Computed values

When In2CdS4 (Fd-3m) is calculated with DFT (PBEsol), the E$_{f}$ is -0.63 eV atom⁻¹. We ran r2SCAN meta-GGA on rock-salt magnesium selenide (under an applied pressure of 2 GPa) and found that its computed E$_{gap}$ is 2.50 eV. Measurements on MgSe (zinc blende, F-43m) at ambient pressure find a band gap of 4.05 eV (300 K). We ran HLE17 on CsFeO2 (Fd-3m) (remark: not the ground state) and found that its magnetization M is 1.25 Bohr magnetons per atom. When Fr4ZnP2 (R-3m) is calculated with DFT (PBEsol), the C$_{13}$ is 6.77 GPa, the C$_{33}$ is 32.17 GPa, the C$_{44}$ is 5.10 GPa, the Hill-averaged Poisson ratio is 0.294, the polycrystalline longitudinal sound velocity is 2.050 km/s and the aggregate shear-wave velocity V$_{S}$ is 1.107 km/s. We ran r2SCAN meta-GGA on monoclinic Al2 As2 Ga2 In1 N3 (Cm) and found that its ⟨d$_{NN}$⟩ (N site, 4-fold coordination) is 2.055 Å. When monoclinic In1 Mo1 Se3 W2 (P2$_{1}$/m) is calculated with HSEsol, the computed E$_{gap}$ is 0.00 eV. When orthorhombic K3 Na1 S2 Se2 Zr1 (Cmm2) is calculated with DFT (PBEsol), the E$_{f}$ is -1.18 eV atom⁻¹. We ran DFT-LDA on monoclinic In4 S3 Si1 (P2/c) (remark: doubtful: it includes the strain energy of another functional's geometry) and found that its configurational energy (I4/mmm ordering taken as zero) is 12.46 meV/atom.